Calculated properties

## clean (111) surface of platinum, surface Pt atom (bonded to 9 Pt, and to W of the adsorbate; 0.1 Å above the adsorbate-free surface's top heavy atom; one of 3 alike) beside the adsorbed product of the step WCl5 → WCl4* + Cl*, areal coverage of 0.94 per square nanometer
r2SCAN+rVV10 results
remark: the program warned about the relaxation's electronic state; the product may have lower forms
minimum Pt–Pt bond length: 2.75 Å
largest bond length d(Pt–Pt): 2.85 Å
Pt–W(ads) bond length: 2.63 Å